cubic RuPdP in F-43m by DFT-HSE06 -> calculated band gap Eg 0.00 eV
monoclinic ordered In0.25Ga0.75Sb0.75As0.25 in Cm by DFT (LDA) -> mean atomic volume 28.1 Å^3/atom
CsNa2RhCl6 in R-3, at 8 GPa by MS2 -> calculated lowest direct bandgap 2.809 eV
rhombohedral KB2NbO6 in R-3 by evGW0@r2SCAN -> calculated lowest direct bandgap 5.231 eV
tetragonal ordered Zn0.5Hg0.5PbS2 in P-42m by DFT (LDA) -> lowest zone-centre optic mode frequency (negative when imaginary) 19.30 cm^-1
In2AlP2N in Cm by PBE0 -> calculated lowest direct bandgap 1.556 eV
orthorhombic ordered Hf0.5Zr0.5Si in Amm2 by DFT-PBEsol -> Poisson's ratio (Hill) 0.241, longitudinal wave speed cL in a polycrystal 5.993 km s⁻¹, transverse acoustic velocity vT in polycrystalline form 3.501 km s⁻¹, θD^el 450.1 K
tetragonal AlNi3Pt4 in I4/mmm by LAK (remark: doubtful: it includes the strain energy of another functional's geometry) -> NiPt–AlPt mixing energy (P4/mmm endmembers as reference) -59.24 meV/atom